Calculations on the potassium zinc germanide KZn2Ge2 (I4/mmm) with r²SCAN yield a real dielectric function ε1(633 nm) of 20 and an absorptive part ε2 of the complex permittivity for 633 nm light of 7.9.